Calculated properties

## Sr4RuGaO8 [Cmmm, No. 65], sodium-on-strontium substitution (site 2 of 2), 12.5% Na doping
vdW-DF results
remark: not the ground state
total spin magnetic moment of the cell: 5 μ_B
highest spin moment of any atom: 1.497 μ_B

## Na2CaGeCl6 [R3], Se substituting for Cl (site 1 of 2), 1 in 24
DFT (PBEsol) results
total spin magnetic moment of the cell: 1 μ_B
highest spin moment of any atom: 0.234 μ_B

## PdAu2Cu4Sn5 [P3m1, No. 156], manganese-on-copper substitution (site 1 of 4), 1/12 substitution
SOGGA results
remark: doubtful
total spin magnetic moment of the cell: 3.045 μ_B

## tantalum(V) oxide (Ta2O5) [Cmmm, No. 65], yttrium-on-tantalum substitution, 1/8 substitution
r2SCAN meta-GGA results
total spin magnetic moment of the cell: 2 μ_B
highest spin moment of any atom: 0.327 μ_B

## MnZn3Te4 [P-42m], Sb substituting for Te, 1 in 16
r2SCAN meta-GGA results
remark: doubtful
total spin magnetic moment of the cell: 0.923 μ_B

## Ta4V2C3 [P3m1, No. 156], manganese-on-tantalum substitution (site 3 of 4), 1/16 substitution
HSE06 hybrid DFT results
remark: doubtful
total spin magnetic moment of the cell: 3.252 μ_B

## Fr2TaOCl5 [I4mm, No. 107], tellurium-on-chlorine substitution (site 2 of 2), 1/20 substitution
r2SCAN+D3(BJ)-ATM results
total spin magnetic moment of the cell: 1 μ_B
highest spin moment of any atom: 0.527 μ_B

## Sr2IrPdO6 [P-1, No. 2], neutral lithium interstitial, cell size N_atoms = 30
HISS results
total spin magnetic moment of the cell: 8 μ_B
highest spin moment of any atom: 1.443 μ_B

## β-NaFeO2-type magnesium silicon nitride, germanium-on-nitrogen substitution (site 2 of 2), 1/16 substitution
optB88-vdW results
total spin magnetic moment of the cell: 0.998 μ_B
highest spin moment of any atom: 0.305 μ_B

## isoferroplatinum (FePt3), hafnium-on-platinum substitution, 1/24 substitution
r2SCAN meta-GGA results
remark: not the ground state; doubtful
total spin magnetic moment of the cell: 36.06 μ_B

## indium orthovanadate-I, copper-on-indium substitution (site 1 of 2), 1/4 substitution
DFT (PBEsol) results
total spin magnetic moment of the cell: 2 μ_B
highest spin moment of any atom: 0.880 μ_B

## Mg2GeO4 [Fd-3m], P substituting for Ge, 1 in 8
BEEF-vdW results
remark: doubtful
total spin magnetic moment of the cell: 0.374 μ_B
highest spin moment of any atom: 0.017 μ_B

## Sn2TiO4 [P4_2/mbc, No. 135], hafnium-on-tin substitution, 1/8 substitution
DFT (PBEsol) results
remark: doubtful: the moment doesn't fit the electron count, so bands are partly filled on this k-mesh
total spin magnetic moment of the cell: 1.333 μ_B
highest spin moment of any atom: 0.155 μ_B

## delafossite LaCuO2 [R-3m], W substituting for Cu, 1 in 8
r2SCAN meta-GGA results
total spin magnetic moment of the cell: 1 μ_B

## 15R-SiC [R3m], Au substituting for Si (site 2 of 5), 1 in 20
MS1 results
total spin magnetic moment of the cell: 0.997 μ_B
highest spin moment of any atom: 0.184 μ_B

## nickel(II) aluminate (NiAl2O4) [I4_1/amd, No. 141], iron-on-aluminum substitution, 1/8 substitution
HSE06 hybrid DFT results
remark: doubtful: the cell isn't fully relaxed
total spin magnetic moment of the cell: 9 μ_B
highest spin moment of any atom: 1.736 μ_B